Calculated properties

With DFT (PBE), we obtain for InAl3P2As2 (space group Pmm2, #25) (+1.6% uniaxial strain parallel to [100]) a volume of 23.6 Å³/atom.